{"formula": "tetragonal MoNbCN", "sg": "P4/mmm", "xc": "r²SCAN", "density of states N(E) averaged over approximately EF ± 0.2 eV [states/eV per atom]": 0.541, "average vF [10⁵ m/s]": 6.311}
{"formula": "trigonal ordered Sn1.5Ge0.5C", "sg": "P3m1", "xc": "AM05", "density of states N(E) averaged over approximately EF ± 0.2 eV [states/eV per atom]": 0.253}
{"formula": "tetragonal Hf2CS2", "sg": "I4/mmm", "xc": "r²SCAN", "remark": "doubtful", "density of states N(E) averaged over approximately EF ± 0.2 eV [states/eV per atom]": 0.048}
{"formula": "Cu3PTe4", "sg": "I-42m", "case": "+1% biaxial strain in the (100) plane", "xc": "WC", "density of states N(E) averaged over approximately EF ± 0.2 eV [states/eV per atom]": 0.267}
{"formula": "cubic ordered Nb0.5Ta0.5Mo", "sg": "Fm-3m", "case": "-3% (001) biaxial strain, out-of-plane dimension fixed", "xc": "GGA-PBEsol", "density of states N(E) averaged over approximately EF ± 0.2 eV [states/eV per atom]": 0.547, "strain energy [meV/atom]": 57.39, "average of the two in-plane principal stresses (tension taken as positive) [GPa]": -19.57}
{"formula": "monoclinic TaZrSe4", "sg": "P2/m", "case": "constrained to the TaPtSe4 lattice", "xc": "GGA-PBEsol", "density of states N(E) averaged over approximately EF ± 0.2 eV [states/eV per atom]": 0.391}
{"formula": "tetragonal palladium", "sg": "I4/mmm", "xc": "GGA-PBE", "density of states N(E) averaged over approximately EF ± 0.2 eV [states/eV per atom]": 1.593, "average vF [10⁵ m/s]": 3.971, "energy relative to hcp [meV/atom]": 7.89}
{"formula": "Sr2TiMoO6", "sg": "I4/m", "xc": "DFT-LDA", "density of states N(E) averaged over approximately EF ± 0.2 eV [states/eV per atom]": 0.315, "maximum spin magnetic moment on a single atom [μ_B]": 0.000}
{"formula": "MnFe6Pt2Pd", "sg": "P4mm", "case": "+0.5% uniaxial strain along [001]", "xc": "GGA-PBEsol", "density of states N(E) averaged over approximately EF ± 0.2 eV [states/eV per atom]": 0.896, "spin polarisation in the vicinity of the Fermi level [%]": -15.89, "maximum spin magnetic moment on a single atom [μ_B]": 2.885, "strain energy [meV/atom]": 0.120, "longitudinal stress in uniaxial tension (+) or compression (−) [GPa]": 0.626}
{"formula": "orthorhombic ordered NiGe0.5Si0.5", "sg": "Pmn21", "xc": "PW91", "density of states N(E) averaged over approximately EF ± 0.2 eV [states/eV per atom]": 0.284}
{"formula": "tetragonal TaGeSi", "sg": "I4mm", "case": "+1.5% (001) biaxial strain, out-of-plane dimension fixed", "xc": "GGA-PBE", "density of states N(E) averaged over approximately EF ± 0.2 eV [states/eV per atom]": 0.298, "average vF [10⁵ m/s]": 7.508, "strain energy [meV/atom]": 7.944, "average of the two in-plane principal stresses (tension taken as positive) [GPa]": 5.339}
{"formula": "orthorhombic Mn2GeB", "sg": "Pmn21", "xc": "DFT-LDA", "density of states N(E) averaged over approximately EF ± 0.2 eV [states/eV per atom]": 0.874, "spin polarisation in the vicinity of the Fermi level [%]": -4.87, "maximum spin magnetic moment on a single atom [μ_B]": 1.547}
{"formula": "trigonal NbPtSSe3", "sg": "P3m1", "xc": "r²SCAN+D3(BJ)", "density of states N(E) averaged over approximately EF ± 0.2 eV [states/eV per atom]": 0.413}
{"formula": "AlB2-type vanadium diboride", "sg": "P6/mmm", "xc": "GGA-PBEsol", "density of states N(E) averaged over approximately EF ± 0.2 eV [states/eV per atom]": 0.391, "average vF [10⁵ m/s]": 5.032}
{"formula": "trigonal WMo2CrN4", "sg": "P3m1", "case": "-4.5% uniaxial deformation along [0001]", "xc": "r²SCAN", "density of states N(E) averaged over approximately EF ± 0.2 eV [states/eV per atom]": 0.511}
{"formula": "MoTaNbC3", "sg": "I4mm", "xc": "DFT-LDA", "density of states N(E) averaged over approximately EF ± 0.2 eV [states/eV per atom]": 0.379}
{"formula": "trigonal Pb3Ge2Sn", "sg": "P3m1", "xc": "GGA-PBEsol", "density of states N(E) averaged over approximately EF ± 0.2 eV [states/eV per atom]": 0.199}
{"formula": "rock-salt lanthanum arsenide", "case": "+4.5% (001) biaxial strain, out-of-plane dimension fixed", "xc": "GGA-PBE", "remark": "doubtful", "density of states N(E) averaged over approximately EF ± 0.2 eV [states/eV per atom]": 0.065}
{"formula": "monoclinic Si2CGe", "sg": "Cm", "case": "(010) in-plane biaxial strain of -1.2%", "xc": "GFN1-xTB (tight binding)", "density of states N(E) averaged over approximately EF ± 0.2 eV [states/eV per atom]": 0.043, "strain energy [meV/atom]": 3.965, "average of the two in-plane principal stresses (tension taken as positive) [GPa]": -3.328}
{"formula": "rhombohedral ordered Sn0.5Ge0.25Si0.25", "sg": "R3m", "xc": "GGA-PBEsol", "density of states N(E) averaged over approximately EF ± 0.2 eV [states/eV per atom]": 0.197, "average vF [10⁵ m/s]": 4.827}
{"formula": "hcp Cd", "sg": "P63/mmc", "xc": "revTPSS", "density of states N(E) averaged over approximately EF ± 0.2 eV [states/eV per atom]": 0.241, "average vF [10⁵ m/s]": 13.37}
{"formula": "cubic InMnF4", "sg": "P-43m", "xc": "GGA-PBEsol", "remark": "not the ground state", "density of states N(E) averaged over approximately EF ± 0.2 eV [states/eV per atom]": 0.217, "spin polarisation in the vicinity of the Fermi level [%]": -48.71, "maximum spin magnetic moment on a single atom [μ_B]": 3.749}
{"formula": "Cu3CTe", "sg": "Pmmm", "xc": "GGA-PBEsol", "density of states N(E) averaged over approximately EF ± 0.2 eV [states/eV per atom]": 0.683}
{"formula": "alpha-nickel(II) sulfide", "case": "(0001) in-plane biaxial strain of +1%", "xc": "RPBE", "density of states N(E) averaged over approximately EF ± 0.2 eV [states/eV per atom]": 0.724, "average vF [10⁵ m/s]": 3.342, "strain energy [meV/atom]": 2.257, "average of the two in-plane principal stresses (tension taken as positive) [GPa]": 2.447}